Calculated properties

- Na3LiO2 (space group R-3m, No. 166): DFT-PBEsol (remark: doubtful) hole conductivity effective mass (directional harmonic mean) 3.259 m₀
- GeSn2N4 (space group P21/m, No. 11), uniaxial strain ε = +3% along [001]: DFT-PBEsol (remark: doubtful) hole conductivity effective mass (directional harmonic mean) 3.718 m₀
- SnO2 (space group P6222, No. 180): DFT-PBEsol (remark: doubtful) hole conductivity effective mass (directional harmonic mean) 6.293 m₀
- LiYTe2 (space group R3m): DFT-PBE hole conductivity effective mass (directional harmonic mean) 1.058 m₀, Hill shear modulus 3.87 GPa, VRH-averaged elastic modulus E 10.82 GPa, C11 28.80 GPa, C12 17.38 GPa
- TiZrPb2O6 (space group Pmm2, No. 25), +0.5% biaxial strain parallel to (001): DFT-r2SCAN (remark: doubtful) hole conductivity effective mass (directional harmonic mean) 0.566 m₀
- Al3In5N8 (space group P3m1, No. 156): DFT-r2SCAN hole conductivity effective mass (directional harmonic mean) 0.446 m₀
- MnCdCl4, freestanding sheet, uniaxially strained in-plane by -2%, normal to a shortest lattice vector: DFT-PBEsol (remark: doubtful) hole conductivity effective mass (directional harmonic mean) 1.665 m₀
- Hf2CaBaO6 (space group P4/mmm, No. 123): DFT (LDA) (remark: doubtful) hole conductivity effective mass (directional harmonic mean) 1.192 m₀